| Formula | Space group | Method | Atomic volume [Å³ per atom] |
|---|---|---|---|
| Zr₂AuAg | Pmma | PET-OMAD-S (machine-learned potential) | 19 |
| OsF₂I₂ | Cmmm | rVV10 | 23 |